| Crystal | Symmetry | observed | Method | Result |
|---|---|---|---|---|
| cadmium germanium diphosphide (CdGeP<sub>2</sub>) | P-4m2, tetragonal | CdGeP2 (I-42d): formation enthalpy -97.2 kJ/mol | RPA@r2SCAN | formation energy per atom -0.07 eV atom⁻¹ |
| CaCuBi | P6<sub>3</sub>mc, hexagonal | - | PET-OMat-S (machine-learned potential) | bulk modulus B 47 GPa |